In5GaAl2O12 [P1], +3% biaxial strain in the (100) plane, other dimensions held by r²SCAN -> mean nearest-neighbour (NN) spacing 1.993 Å, minimum distance from O to its nearest neighbors 1.894 Å, longest O–X distance (X = first-shell neighbor) 2.449 Å
Ag2NaAsSe4 [I-4, No. 82], on the lattice of Ag2CuAsSe4 by r²SCAN -> mean nearest-neighbour (NN) spacing 2.415 Å, mean Na-site bond distance (CN = 4) 2.628 Å
YCuOS [P4/nmm, No. 129], on the lattice of YCuOSe by PBEsol -> mean nearest-neighbour (NN) spacing 2.326 Å, mean S-site bond distance (CN = 4) 2.419 Å
Ti10CdIn [C2/m, No. 12], -3% uniaxial strain along [100], other dimensions held by r²SCAN -> mean nearest-neighbour (NN) spacing 2.838 Å, minimum distance from Cd to its nearest neighbors 2.897 Å, longest Cd–X distance (X = first-shell neighbor) 2.960 Å
Pt8Pd2ZnHg [I4/mmm], on the lattice of Pt8Ni2ZnHg by r²SCAN -> mean nearest-neighbour (NN) spacing 2.729 Å, mean Pd-site bond distance (CN = 12) 2.734 Å
Zn2SiGeSe6 [R3, No. 146], +1.5% uniaxial strain along [0001], other dimensions held by r2SCAN+D3(BJ) -> mean nearest-neighbour (NN) spacing 2.398 Å, minimum distance from Si to its nearest neighbors 2.471 Å, longest Si–X distance (X = first-shell neighbor) 2.478 Å
ordered Sn0.2Si0.3Ge0.5 [R3m, No. 160], +0.75% shear strain between [0001] and [1-100] by r²SCAN -> mean nearest-neighbour (NN) spacing 2.443 Å, minimum distance from Ge to its nearest neighbors 2.386 Å, longest Ge–X distance (X = first-shell neighbor) 2.650 Å
ordered LiIn0.75Ga0.25 [P4/mmm, No. 123], on the lattice of Mg4In3Ga by r²SCAN -> mean nearest-neighbour (NN) spacing 3.039 Å, mean Li-site bond distance (CN = 12) 3.138 Å